DFT results

hydroxylated anatase TiO2 (001) facet with 4.7 singly coordinated OH groups per nm², C atom (in C7H18NSi, which has no bond to the surface; bonded to 3 H and Si; C-Si 1.86 Å) of reacted trimethyl(pyrrolidino)silane (turned into C7H18NSi (with H from the slab, with no bond to the surface)), 0.78 nm⁻² coverage; PBEsol ΔSCF on r2SCAN+rVV10 geometries (remark: not checked against measurements; the real surface's full reconstruction is left out; other products may be lower); core-level C 1s binding-energy shift (relative to C bonded to 3 H and Si in gaseous SiMe3(NC4H8)) 1.39 eV
amorphous oxide with a metal composition of In:Ga:Zn = 1:3:6, O atom (bonded to 1 Ga and 2 Zn; to 1 Ga and 3 Zn without the defect; 2.89 Å from the defect) at an O vacancy (charge +2; the missing O was bonded to 1 Ga and 3 Zn; nearest metals Zn at 2.2 Å, Ga at 2.3 Å, Zn at 2.5 Å, Zn at 2.6 Å and Ga at 3.1 Å); HSE06 on r2SCAN geometries (remark: such values missed their lab check; a learned potential made the glass; includes a lasting rearrangement of the glass); ¹⁷O quadrupolar coupling constant C_Q 4.05 MHz
hydroxylated m-HfO2(001) (7.6 μ-OH per nm²), band of the O-H stretch of OH bonded to two Hf (one mode per cell) at the reacting site before the step O-H* + (O)2HfCl2* → (O)3HfCl* + HCl (earlier: HfCl4 binds at O-H and loses Cl as HCl, then the grafted group loses Cl as HCl to another O-H; one surface proton had also moved), 1.1 nm² per periodic cell; GGA-PBEsol (remark: not checked against measurements); IR band intensity per simulation cell (electric field along the surface normal) 6.5 km/mol
RhF6* scission to RhF5* + F* on Si-terminated RhSi (011) (MnP structure type, axis convention b < a < c) precovered by 7.6 I nm⁻², slab cell with a surface area of 1.58 nm²; harmonic transition-state theory on optB88-vdW//rev-vdW-DF2 (remark: the same calculation in rev-vdW-DF2 missed its lab check on clean surfaces' barriers; the layer rearranges into a higher form than its reference, and a lower one may exist; may be too fast, as any rise to the separated fragments isn't counted); log10(k_f/s⁻¹) at 200 °C 9.8; log10(k_f/s⁻¹) at 300 °C 10.3; log10(k_f/s⁻¹) at 400 °C 10.6
a-In-Ga-O (cation ratio In:Ga = 1:1), O atom (bonded to 2 In and 1 Ga; 3.55 Å from the defect) at an O vacancy with one H 4.3 Å away (charge -1; as H on metal; the missing O was bonded to 1 In and 2 Ga; the metals nearest to the vacant site are Ga at 1.6 Å, Ga at 1.7 Å, In at 1.8 Å, Ga at 2.7 Å and Ga at 4.2 Å); HSE06 on r2SCAN geometries (remark: such values missed their lab check; a learned potential made the glass; metals trap two of the electrons, and in HSE06 such forms are almost never as stable as charge +1); ¹⁷O quadrupolar coupling constant C_Q 5.07 MHz
gaseous W(CO)5(thf), name: pentacarbonyl(tetrahydrofuran)tungsten; ωB97X-D3(BJ); largest carbon–tungsten–oxygen bond angle 180 deg
hydroxyl-terminated MgO(111) with 13.1 bridging OH groups per square nanometer, reacted acetylacetone (enol) (split into C5H7O2 (with no bond to the surface) and H (on O)), 1.09 nm⁻² coverage; r2SCAN on r2SCAN+rVV10 geometries (remark: other products may be lower); adsorbate-induced VL shift vs. the surface before adsorption 1.08 eV
rhombohedral lanthanum aluminate (R-3c, no. 167), vanadium replacing aluminum; r2SCAN with HSE06 band edges (remark: this method missed its lab check); most positive stable charge state 2 e; q_min (lowest stable charge state) -1 e
reaction Ru(CH2CHCHCH2)(PhEt)* → Ru(cyclo[C(CHCH3)CHCHCHCHCH])(CH2CHCHCH2)* + H* on Ru(0001) precovered with 1.3 PhEt per nm², 1.59 nm² cell, PhEt: ethylbenzene; rev-vdW-DF2 (remark: this method missed its lab check on clean surfaces' barriers; an adsorbate's ring lies on the surface, and has nearly left its metal); activation energy from the adsorbed reactant 0.43 eV
amorphous In2O3, O atom (bonded to 4 In at 2.10 to 2.30 Å) (the lower in coupling of 2 such), melt-quench model no. 5, without defects; r2SCAN with semicore states (remark: such values missed their lab check; a learned potential made the glass; the sign means little, as η is near 1); ¹⁷O quadrupolar coupling constant C_Q -2.01 MHz
the reaction HCO* → CO* + H* on Si-terminated Mo5Si3(110); harmonic transition-state theory on r2SCAN+rVV10//rev-vdW-DF2 (remark: the same calculation in rev-vdW-DF2 missed its lab check on barriers); log10(k_f/s⁻¹) at 200 °C 5.9; log10(k_f/s⁻¹) at 300 °C 7.2; log10(k_f/s⁻¹) at 400 °C 8.1; base-10 logarithm of the per-site reverse rate constant in s⁻¹ at 300 °C and unit coverages -0.3
interstitial H near the interfaces of Hf0.5Zr0.5O2 on an interfacial SiO2 layer on Si(001), 0.7 Å into the amorphous SiO2 from interface 1, the upper (001) face of Si against SiO2, bonded to 2 Si at charge +1, bonded to 1 Si at charge -1, Fermi level at the VBM of Si, against H2 molecules; r²SCAN (remark: one site in one model; its rebonding leaves an atom further out short of a bond; not checked against measurements); formation energy of the defect with charge q = 0 1.23 eV
a-In-Ga-O (cation ratio In:Ga = 1:5), O atom (bonded to 1 In and 2 Ga; to 3 Ga without the defect; 2.69 Å from the defect) at an O vacancy holding one H (charge -1; as H on metal; the missing O was bonded to 1 In and 2 Ga; nearest metals In at 1.9 Å, Ga at 2.0 Å, Ga at 2.8 Å, Ga at 3.5 Å and Ga at 3.6 Å); r²SCAN (remark: such values missed their lab check; a learned potential made the glass; it may ionize in a larger cell; metals trap two of the electrons, and in HSE06 such forms are almost never as stable as charge +1; the sign means little, as η is near 1); ¹⁷O quadrupolar coupling constant C_Q 5.32 MHz; quadrupolar asymmetry 0.97
Ni(CH3NC(CH3)NCH2) adsorbed on Al-terminated Ni2Al3(10-11); rev-vdW-DF2 (remark: this method missed its lab check); formation energy (reference phases: Ni(s), CH4(g), NH3(g), H2(g)) 2.22 eV
wet-etch step in which aqueous OH⁻ cleaves Si(OH)3-F at the Si-F bond, 1 M etchant, no further explicit water, associative path; r2SCAN-D4/SMD//B3LYP-D4 (remark: this method missed its lab check; with so few waters the separated reactants lie too high, so the etchant seems too reactive); G(reactant complex) − G(separated reactants) at 25 °C -72.7 kJ mol⁻¹; Gibbs energy of activation for TS1 measured from the separated reactants (Si-O formation and H transfer, 25 °C) -16.6 kJ mol⁻¹; ΔG_IM relative to the sum of the isolated reactants (adduct intermediate, T = 25 °C) -75.4 kJ mol⁻¹; ΔG of TS2 vs. separated reactants (Si–F cleavage, 25 °C) -52.2 kJ mol⁻¹; product-complex free energy at 25 °C, referenced to the free reactants -71.7 kJ mol⁻¹
CHCHCHCHCCH(a) → CHCCHCHCCH(a) + H(a) on the W(110) facet; harmonic transition-state theory on optB88-vdW//rev-vdW-DF2 (remark: the same calculation in rev-vdW-DF2 missed its lab check on barriers); log10(k_f/s⁻¹) at 200 °C 8.7; log10(k_f/s⁻¹) at 300 °C 9.5; log10(k_f/s⁻¹) at 400 °C 10.0; base-10 logarithm of the per-site reverse rate constant in s⁻¹ at 300 °C and unit coverages -1.3
interstitial O near the interface of SiO2 on Si0.75Ge0.25(001) strained to Si, 0.1 Å into the Si0.75Ge0.25 from interface 1, bonded to 2 Si at charge 0, bonded to 2 Si at charge -2; r²SCAN (remark: one site in one model; one charge is only metastable; its rebonding leaves an atom further out short of a bond; the same calculation in HSE06 missed its lab check); 0/-1 trap level above the Si0.75Ge0.25 valence band edge 3.10 eV; 0/-2 trap level above the Si0.75Ge0.25 valence band edge 1.81 eV
2H-tungsten diselenide (P63/mmc, no. 194), selenium vacancy, M_tot = 0 μ_B at q = 0, M_tot = 1 μ_B at q = -1; DD-r2SCAN (remark: from an extrapolated curve; such barriers missed their lab check, and real ones can be far lower); classical barrier for electron capture at charge state 0 (configuration-coordinate diagram) 0.09 eV
1L Ga2SeTe2 (α-In2Se3 prototype, bottom→top Se-Ga-Te-Ga-Te), top-tetrahedral reversed form strained to the lattice of the bottom-tetrahedral polar form; GGA-PBEsol (remark: not checked against measurements); valence band maximum with respect to the top-surface vacuum level -4.115 eV; CBM vs. vacuum (top surface) -3.879 eV
alpha-tin monoxide (P4/nmm, no. 129), nitrogen-hydrogen pair (N_O–H_i), charge 0, atom: N with 1 H at 1.03 Å, 3 Sn at 2.18 to 2.19 Å and 2 O at 2.70 Å, part of the defect; r²SCAN; ground-state Bader charge of N -1.45 e
NbCl4(thf)⁺ + Cl⁻ ion-pair channel in electron collisions with gas-phase NbCl5(thf), thf: tetrahydrofuran; ωB97M-V//ωB97X-D3(BJ) (remark: not checked against measurements); thermochemical threshold at 0 K 6.42 eV
Nb impurity at the Sigma 11 (113) symmetric tilt boundary about [1-10] in fcc Ir, 1 solute atom per 0.86 nm²; r²SCAN (remark: this method missed its lab check); segregation energy at the most stable site, relative to a substitutional site in bulk Ir (negative = favorable segregation) -0.09 eV
hafnon (hafnium silicate), nitrogen-yttrium pair (N_O–Y_Hf), lowest-energy structure taken separately for each charge; HSE (remark: the pair may not be bound; not checked against measurements); (0/−) defect level above the top of the valence band 2.01 eV; pressure coefficient of the (0/-1) transition level relative to the valence band maximum 1 meV/GPa; shift per unit pressure of the (0/-1) trap depth measured from the conduction band edge, E_C − E_T 23 meV/GPa
cubic InAl3P4 (P-43m, no. 215), manganese replacing aluminum, ordered alloy; r²SCAN; number of unpaired electrons (q = +1) 3; number of unpaired electrons (q = 0) 4; number of unpaired electrons (q = -1) 5; Mn local moment for q = +1 (PAW sphere) 3.45 μ_B; Mn local moment for q = 0 (PAW sphere) 3.82 μ_B; Mn local moment for q = -1 (PAW sphere) 4.21 μ_B